Simulation summary

tetragonal PrZnSb2 (space group P4/nmm)
functional: r2SCAN+rVV10
remark: 4f moments left out
net spin moment: 0.0 μB/atom

orthorhombic Lu2Ni2Pb (space group Cmmm)
functional: r²SCAN
net spin moment: 0.0 μB/atom

orthorhombic LuRhS3 (space group Pnma)
functional: r²SCAN
net spin moment: 0.0 μB/atom

tetragonal HfTa3Ge (space group P4/nmm)
functional: PBE
net spin moment: 0.0 μB/atom